Simulation summary

| compound | case | functional | E_HOMO vs. vacuum level on the side with the atom [eV] | LUMO energy relative to the vacuum level on the atom's side [eV] |
|---|---|---|---|---|
| single Cd adatom on a free-standing pristine InSe monolayer | where it lands, in a periodic sheet of 64 atoms | HSE06+rVV10 on r2SCAN+rVV10 geometries | -5.60 | -4.05 |
| lone Bi atom on a substrate-free pristine 1H-MoS2 single layer | where it lands, in a periodic sheet of 81 atoms | r2SCAN+rVV10 | -5.30 | -4.30 |
| single W atom on a free-standing 1H-MoS2 sheet one layer thick, with one S vacancy on its upper face, stretched 4% biaxially | where it lands from above, in a periodic sheet of 80 atoms | r2SCAN+rVV10 | -5.72 | -5.10 |
| single Cu atom on freestanding 1T-PtSe2 monolayer with two Se vacancies at nearest sites on opposite faces | where it lands, in a periodic sheet of 46 atoms | HSE06+rVV10 on r2SCAN+rVV10 geometries | -5.46 | -4.52 |